Computed values

- C2H5NO (R3c): r2SCAN+rVV10 per-atom electron population of the occupied N(2p) states 4.1, barycentre of the filled part of the N 2p band referenced to the valence band edge Ev -4.60 eV
- orthorhombic Sr2IrPtSn4 (Amm2): r²SCAN per-atom electron population of the occupied Ir(5d) states 8.3, occupied Ir 5d band centre relative to EF -2.56 eV, per-atom electron population of the occupied Pt(5d) states 9.1, occupied Pt 5d band centre relative to EF -3.63 eV, per-atom electron population of the occupied Sn(5s) states 1.5, occupied Sn 5s band centre relative to EF -7.48 eV
- monoclinic Cu3SbS2 (C2/m): r²SCAN per-atom electron population of the occupied Cu(3d) states 9.7, occupied Cu 3d band centre relative to EF -2.70 eV, per-atom electron population of the occupied Sb(5s) states 1.8, occupied Sb 5s band centre relative to EF -9.24 eV, per-atom electron population of the occupied Sb(5p) states 3.3, occupied Sb 5p band centre relative to EF -3.28 eV
- C10H16N2O4 (P21/c): r2SCAN+rVV10 per-atom electron population of the occupied N(2p) states 3.6, barycentre of the filled part of the N 2p band referenced to the valence band edge Ev -3.95 eV
- Nb3AlB4 (Pmmm): r²SCAN per-atom electron population of the occupied Nb(4d) states 4.2, occupied Nb 4d band centre relative to EF -3.34 eV, per-atom electron population of the occupied Al(3p) states 2.0, occupied Al 3p band centre relative to EF -3.80 eV, per-atom electron population of the occupied B(2p) states 2.4, occupied B 2p band centre relative to EF -5.22 eV
- hexagonal Sc10RuZn3 (P63/mmc): r²SCAN per-atom electron population of the occupied Sc(3d) states 1.9, occupied Sc 3d band centre relative to EF -1.20 eV, per-atom electron population of the occupied Ru(4d) states 7.6, occupied Ru 4d band centre relative to EF -2.62 eV, per-atom electron population of the occupied Zn(3d) states 9.9, occupied Zn 3d band centre relative to EF -7.08 eV
- RbCdInF6 (Imma): r²SCAN per-atom electron population of the occupied Rb(4p) states 6.0, barycentre of the filled part of the Rb 4p band referenced to the valence band edge Ev -8.42 eV, per-atom electron population of the occupied Cd(4d) states 9.9, barycentre of the filled part of the Cd 4d band referenced to the valence band edge Ev -4.88 eV, per-atom electron population of the occupied In(5s) states 0.4, barycentre of the filled part of the In 5s band referenced to the valence band edge Ev -5.03 eV
- rhombohedral Ce3Nd5N8 (R-3m): r²SCAN per-atom electron population of the occupied N(2p) states 4.0, occupied N 2p band centre relative to EF -2.66 eV
- tetragonal Y2MgPt4Ga3 (P-4m2): r²SCAN per-atom electron population of the occupied Ga(4p) states 2.5, occupied Ga 4p band centre relative to EF -3.53 eV
- monoclinic Na3Y2MoO6 (C2/m): r2SCAN+U per-atom electron population of the occupied Y(4d) states 1.3, barycentre of the filled part of the Y 4d band referenced to the valence band edge Ev -3.47 eV, per-atom electron population of the occupied Mo(4d) states 4.1, barycentre of the filled part of the Mo 4d band referenced to the valence band edge Ev -2.48 eV, per-atom electron population of the occupied O(2p) states 5.1, barycentre of the filled part of the O 2p band referenced to the valence band edge Ev -2.89 eV
- C12H9MnO3S (P21/m): r2SCAN+rVV10 per-atom electron population of the occupied Mn(3d) states 5.9, barycentre of the filled part of the Mn 3d band referenced to the valence band edge Ev -2.18 eV, per-atom electron population of the occupied H(1s) states 0.7, barycentre of the filled part of the H 1s band referenced to the valence band edge Ev -6.21 eV, per-atom electron population of the occupied C(2p) states 2.7, barycentre of the filled part of the C 2p band referenced to the valence band edge Ev -5.69 eV
- tetragonal Fe4Ni15Pt (P4/mmm): r²SCAN per-atom electron population of the occupied Fe(3d) states 6.6, occupied Fe 3d band centre relative to EF -3.76 eV, per-atom electron population of the occupied Ni(3d) states 8.8, occupied Ni 3d band centre relative to EF -2.43 eV, per-atom electron population of the occupied Pt(5d) states 9.1, occupied Pt 5d band centre relative to EF -3.93 eV
- monoclinic Ca6SbAs2I3 (C2/m): r2SCAN+rVV10 per-atom electron population of the occupied As(4p) states 5.0, barycentre of the filled part of the As 4p band referenced to the valence band edge Ev -1.01 eV, per-atom electron population of the occupied I(5p) states 5.7, barycentre of the filled part of the I 5p band referenced to the valence band edge Ev -3.87 eV
- monoclinic RbVOF4 (P21/c): r²SCAN per-atom electron population of the occupied F(2p) states 5.5, barycentre of the filled part of the F 2p band referenced to the valence band edge Ev -1.79 eV
- Na2Au2ThTe4 (C2/m): r2SCAN+rVV10 per-atom electron population of the occupied Au(5d) states 9.8, barycentre of the filled part of the Au 5d band referenced to the valence band edge Ev -4.42 eV, per-atom electron population of the occupied Th(6d) states 2.6, per-atom electron population of the occupied Th(5f) states 0.7, barycentre of the filled part of the Th 5f band referenced to the valence band edge Ev -1.85 eV, per-atom electron population of the occupied Te(5s) states 1.8
- ZrPd14In (P4/mmm): r²SCAN per-atom electron population of the occupied In(5p) states 2.0, occupied In 5p band centre relative to EF -3.80 eV
- orthorhombic SrPtAl2 (Cmcm): r²SCAN per-atom electron population of the occupied Pt(5d) states 9.1, occupied Pt 5d band centre relative to EF -4.03 eV, per-atom electron population of the occupied Al(3p) states 2.4, occupied Al 3p band centre relative to EF -2.90 eV
- hexagonal Ho6FeBi2 (P-62m): r2SCAN+rVV10 per-atom electron population of the occupied Bi(6p) states 3.8, occupied Bi 6p band centre relative to EF -3.00 eV
- AgMnCrCl6 (P-31c): r2SCAN+U per-atom electron population of the occupied Ag(4d) states 9.9, barycentre of the filled part of the Ag 4d band referenced to the valence band edge Ev -1.82 eV, per-atom electron population of the occupied Mn(3d) states 5.2, barycentre of the filled part of the Mn 3d band referenced to the valence band edge Ev -3.08 eV, per-atom electron population of the occupied Cr(3d) states 4.4, barycentre of the filled part of the Cr 3d band referenced to the valence band edge Ev -2.91 eV
- C9H10BrNO (Cc): r2SCAN+rVV10 per-atom electron population of the occupied N(2p) states 3.5, barycentre of the filled part of the N 2p band referenced to the valence band edge Ev -3.11 eV, per-atom electron population of the occupied Br(4p) states 5.0, barycentre of the filled part of the Br 4p band referenced to the valence band edge Ev -2.30 eV
- Gd2Au2Sn (P4/mbm): r²SCAN per-atom electron population of the occupied Gd(5d) states 2.2, occupied Gd 5d band centre relative to EF -2.85 eV, per-atom electron population of the occupied Gd(4f) states 7.1, occupied Gd 4f band centre relative to EF -5.77 eV, per-atom electron population of the occupied Au(5d) states 9.5, occupied Au 5d band centre relative to EF -5.30 eV
- orthorhombic Ti2V3Al3 (Pmmm): r²SCAN per-atom electron population of the occupied Ti(3d) states 3.0, occupied Ti 3d band centre relative to EF -1.60 eV, per-atom electron population of the occupied V(3d) states 3.9, occupied V 3d band centre relative to EF -1.49 eV, per-atom electron population of the occupied Al(3p) states 2.5, occupied Al 3p band centre relative to EF -3.09 eV
- triclinic C13H13F3N2O4S (P-1): r2SCAN+rVV10 per-atom electron population of the occupied N(2p) states 2.9, barycentre of the filled part of the N 2p band referenced to the valence band edge Ev -5.66 eV, per-atom electron population of the occupied S(3p) states 1.4, barycentre of the filled part of the S 3p band referenced to the valence band edge Ev -5.82 eV, per-atom electron population of the occupied F(2p) states 5.1, barycentre of the filled part of the F 2p band referenced to the valence band edge Ev -5.79 eV
- triclinic C10H14MnN8O2 (P-1): r2SCAN+rVV10 per-atom electron population of the occupied Mn(3d) states 5.2, barycentre of the filled part of the Mn 3d band referenced to the valence band edge Ev -1.64 eV, per-atom electron population of the occupied C(2p) states 2.4, barycentre of the filled part of the C 2p band referenced to the valence band edge Ev -6.09 eV, per-atom electron population of the occupied O(2p) states 4.7, barycentre of the filled part of the O 2p band referenced to the valence band edge Ev -4.67 eV
- tetragonal ZnMnSnO4 (P4122): r2SCAN+U per-atom electron population of the occupied Sn(5p) states 0.9, barycentre of the filled part of the Sn 5p band referenced to the valence band edge Ev -5.33 eV, per-atom electron population of the occupied O(2p) states 5.2, barycentre of the filled part of the O 2p band referenced to the valence band edge Ev -3.89 eV
- tetragonal Pd4Cu3Sn (P4/mmm): r²SCAN per-atom electron population of the occupied Pd(4d) states 9.4, occupied Pd 4d band centre relative to EF -3.23 eV, per-atom electron population of the occupied Cu(3d) states 9.8, occupied Cu 3d band centre relative to EF -2.35 eV, per-atom electron population of the occupied Sn(5s) states 1.3, occupied Sn 5s band centre relative to EF -8.52 eV
- CsRb2VCl6 (P21/m): r2SCAN+U+rVV10 per-atom electron population of the occupied Cs(5p) states 6.0, barycentre of the filled part of the Cs 5p band referenced to the valence band edge Ev -7.25 eV, per-atom electron population of the occupied Rb(4p) states 6.0, barycentre of the filled part of the Rb 4p band referenced to the valence band edge Ev -9.63 eV, per-atom electron population of the occupied V(3d) states 3.4, barycentre of the filled part of the V 3d band referenced to the valence band edge Ev -1.78 eV
- Hf2CuSi4 (Cmcm): r²SCAN per-atom electron population of the occupied Hf(5d) states 3.4, occupied Hf 5d band centre relative to EF -2.94 eV, per-atom electron population of the occupied Cu(3d) states 9.7, occupied Cu 3d band centre relative to EF -3.73 eV, per-atom electron population of the occupied Si(3p) states 2.8, occupied Si 3p band centre relative to EF -3.79 eV
- orthorhombic Ac5Am (Cmmm): r²SCAN per-atom electron population of the occupied Ac(6d) states 2.2, occupied Ac 6d band centre relative to EF -1.08 eV, per-atom electron population of the occupied Ac(5f) states 0.2, occupied Ac 5f band centre relative to EF -0.80 eV, per-atom electron population of the occupied Am(6d) states 1.8, occupied Am 6d band centre relative to EF -1.12 eV
- tetragonal Ag6TaVS8 (P-4m2): r2SCAN+rVV10 per-atom electron population of the occupied Ag(4d) states 9.7, barycentre of the filled part of the Ag 4d band referenced to the valence band edge Ev -3.90 eV, per-atom electron population of the occupied Ta(5d) states 3.8, per-atom electron population of the occupied V(3d) states 3.8, barycentre of the filled part of the V 3d band referenced to the valence band edge Ev -3.05 eV, per-atom electron population of the occupied S(3p) states 4.7
- FeNiRuGe (F-43m): r²SCAN per-atom electron population of the occupied Fe(3d) states 6.6, occupied Fe 3d band centre relative to EF -3.69 eV, per-atom electron population of the occupied Ni(3d) states 8.9, occupied Ni 3d band centre relative to EF -2.44 eV, per-atom electron population of the occupied Ru(4d) states 7.6, occupied Ru 4d band centre relative to EF -3.17 eV
- rhombohedral ordered Ba0.6Sr0.4 (R-3m): r²SCAN per-atom electron population of the occupied Ba(5p) states 6.0, occupied Ba 5p band centre relative to EF -14.67 eV